[DFT (LDA)] CS2 in Pbcn, at 1 GPa: calculated Eg = 2.57 eV
[vdW-DF-cx] Sr2SH2 in P-3m1: bulk modulus = 43 GPa
[DFT (PBEsol)] Cd3BeSSe3 in P3m1: bulk modulus = 56 GPa
[optB88-vdW] C12H12Br2Cl2AuN2 in P-1, +2.4% uniaxial strain along [100]: density of states N(E) averaged over approximately EF ± 0.4 eV = 0.091 states/eV per atom
[BEEF-vdW] InBPAs in R3m: volume per atom = 19.3 Å3/atom
[DFT (r2SCAN)] Ca3Mg2Cu2P4 in P-3m1: directionally averaged hole effective mass (harmonic mean) = 0.225 m_0, optical transition energy (median) = 3.963 eV
[DFT (PBEsol)] TiNi2Al in P4/mmm (remark: without LO-TO splitting): highest optical phonon frequency at Γ = 361 1/cm
[r2SCAN+rVV10] WMo3S2Te6 in Imm2, +1.5% biaxial strain in the (010) plane: volume per atom = 24.6 Å3/atom
[optB86b-vdW+SOC] RuCuAl2 in P4/mmm: density of states N(E) averaged over approximately EF ± 0.2 eV = 0.300 states/eV per atom
[hybrid DFT (HSE06)] ScAlPAs in Cm: threshold energy for strong absorption (10 per micrometer) = 1.724 eV, spectral reflectance at 589 nm = 40.90 %, n(589 nm) = 4.399, Im(ñ) at 589 nm = 0.789, n(193 nm) = 1.772, Im(ñ) at 193 nm = 2.385
[DFT (PBEsol)] AuSi2 in I4/mmm: density of states N(E) averaged over approximately EF ± 0.2 eV = 0.437 states/eV per atom, mean magnitude of the group velocity on the Fermi surface = 9.835 10⁵ m/s, energy difference ΔE with respect to the Pbca phase = 370.5 meV atom⁻¹
[PBEsol+D3(BJ)-ATM] MgSnSSe in P2/m, at 9 GPa: density of states N(E) averaged over approximately EF ± 0.2 eV = 0.078 states/eV per atom
[DFT (r2SCAN)] Cu4In2Sn in R-3m, at 12 GPa: volume per atom = 15.5 Å3/atom
[HSE06+D3(BJ)] ZrPt3S8 in P-3m1 (remark: doubtful: it includes the strain energy of another functional's geometry): heat of formation = -0.83 eV per atom
[hybrid DFT (HSE06)] ZnSbP in P3m1: calculated Eg = 0.00 eV
[BEEF-vdW] TiAlCu3 in R-3m, R-3m order with 37% unlike pairs (remark: doubtful: it includes the strain energy of another functional's geometry): E_rel (reference: R3m ordering, 57% unlike pairs) = 29.00 meV atom⁻¹
[hybrid DFT (HSE06)] ZnTe in Pnma, at 1 GPa: calculated Eg = 1.92 eV; vs experimental value: ZnTe (zincblende, F-43m) at ambient pressure: band gap 2.3 eV
[DFT (PBEsol)] Pt2Si in P-62m, +4.5% shear strain between [1-100] and [0001]: density of states N(E) averaged over approximately EF ± 0.2 eV = 0.204 states/eV per atom, E(ε) − E(0) = 9.103 meV atom⁻¹, tangential stress = 4.477 GPa
[B1WC] PdS2Br6 in P-1, at 2 GPa: calculated Eg^dir = 2.069 eV
[DFT (r2SCAN)] FeMn2Pt3 in P3m1 (remark: not the ground state): density of states N(E) averaged over approximately EF ± 0.2 eV = 0.588 states/eV per atom, near-EF spin polarization = -34.46 %, highest spin moment of any atom = 3.865 μ_B
[SevenNet-0 (machine-learned potential)] Cs2N3I in P4/mbm: lowest optical phonon frequency at Γ (imaginary shown as negative) = 29.10 1/cm
[TASK] SrIr2Si2 in I4/mmm: density of states N(E) averaged over approximately EF ± 0.2 eV = 0.221 states/eV per atom
[MGGAC] InAlSe2 in C2/c (remark: doubtful: the gap is so narrow that the bands may be inverted): directionally averaged hole effective mass (harmonic mean) = 0.374 m_0
[TM] TaNb2MoS8 in Pmm2, +1% uniaxial strain along [100]: density of states N(E) averaged over approximately EF ± 0.4 eV = 0.572 states/eV per atom